First-principles data

* amorphous Si3N4 with 4.3 NH2 and 4.3 NH per nm², reaction N-H* + Ru(EtCp)(dmpd) → N-Ru(dmpd)* + EtCpH (Ru(EtCp)(dmpd) = (2,4-dimethylpentadienyl)(ethylcyclopentadienyl)ruthenium), 1.16 nm² cell: rev-vdW-DF2//r2SCAN+rVV10 (remark: not checked against measurements; its edge-sharing tetrahedra may be unusually reactive; one patch of a glass that a learned potential made; the slab has a lower form) reaction energy (from the separated reactants to the adsorbed products) 0.68 eV, reaction energy (from the separated reactants to the separated products) 1.48 eV, desorption energy of the gaseous product 0.80 eV
* Co substituting for Al at the (211) twin boundary in θ-CuAl2, one solute atom per 0.74 nm²: r²SCAN (remark: not checked against measurements) Rice-Wang change in the work of separation per solute atom (negative if embrittling) (solute left where the cleavage finds it) 2.31 eV, change in the work of separation per area (solute left where the cleavage finds it) 0.50 J/m², free-surface segregation energy from a substitutional site in bulk CuAl2 (negative if bound) (solute left where the cleavage finds it) 1.55 eV
* ferroelectric lithium tantalate, Ni in an interstitial position (Ni(i)): r²SCAN (remark: a lower state may be missing) unpaired electrons (charge +4) 0.0, unpaired electrons (charge +3) 1, unpaired electrons (charge +2) 2, unpaired electrons (charge 0) 0.0, local moment on the Ni atom (charge +3, in its PAW sphere) 0.83 μB, local moment on the Ni atom (charge +2, in its PAW sphere) 1.58 μB
* surface reaction CH3C(CH)C(CH3)CHO_ads → CH3C(C)C(CH3)CHO_ads + H_ads on single-crystal Ru(10-15): r2SCAN+rVV10//rev-vdW-DF2 (remark: not checked against measurements) reaction energy (each species adsorbed separately) -0.74 eV